DFT results

Tl2In10Sn3Te19 (space group C2) by HSE06 -> calculated bandgap 1.41 eV
ordered HgTe0.5S0.5 (space group I-42d, no. 122) by r2SCAN -> heat of formation -0.18 eV per atom
Cs2MgGeTe4 (space group I-42m) by r2SCAN+rVV10 -> magnetization M 0.00 μB per atom
YB3C3 (space group Pmma, no. 51) by r2SCAN -> heat of formation -0.29 eV per atom
lanthanum platinum oxide (La2Pt2O7) (space group Fd-3m, no. 227) by r2SCAN -> cell volume per atom 13.4 Å^3/atom
aluminum antimonate (space group I41md, no. 109) by r2SCAN -> κ_L along the highest-κ direction at 300 K (r2SCAN, BTE) 31.66 W/m-K, κ_lat/α_linear (r2SCAN, 300 K) 6.39 MW/m
K2F (space group P-3m1), (01-11) surface by r2SCAN -> specific surface energy 0.09 J/m^2
zirconium oxide (Zr8O15) (space group P1, no. 1) by an independent-particle absorption spectrum (r2SCAN, shifted to G0W0's gap) -> calculated absorption onset offset E_onset − E_g 0.11 eV, birefringence at 230 nm 0.312, refractive index at 230 nm 2.52
Ti3Nb2C3N2 (space group P63mc) by r2SCAN -> relative spread of the superconducting gap over the Fermi surface (r2SCAN, with any SOC correction) 39 %, defect-free London length λ_L calculated with r2SCAN, including the spin-orbit correction if any 76 nm, ξ_0 (clean limit, r2SCAN + any SOC correction) 66 nm, r2SCAN λ⟨ω²⟩ with spin-orbit correction where applied 1026 meV², ω_log (r2SCAN, with any SOC correction) 32.1 meV
holmium tungsten oxide (Ho6WO12) (space group R-3, no. 148) by r2SCAN -> mass density 9.00 g cm⁻³, energy above the lowest-energy combination of other phases -16 meV per atom
magnesium cyanamide(01-12) (space group R-3m, no. 166) by r2SCAN -> ionization potential 5.67 eV
vanadium molybdenum oxide (V2MoO6) (space group P42/mnm, no. 136) by r2SCAN -> magnetization M 0.44 μB per atom
Y3Ca2Te4F2 (space group P-3m1, no. 164) by r2SCAN+rVV10 -> transparency bandwidth above the lowest plasmon energy 0.44 eV, hyperbolic bandwidth 0.39 eV, C* 19, lightness L* 36, red–green coordinate a* 14, CIE 1976 colour parameter b* -12
Si3F10 (space group P1, no. 1) by HSE06 -> magnetization M 0.00 μB per atom
beryllium aluminum selenide (BeAl2Se4) (space group Fd-3m, no. 227), (211) facet by PBEsol -> specific surface energy 0.44 J/m^2
InMnAsO6 (space group P312, no. 149) by r2SCAN+U -> bulk elastic modulus 194 GPa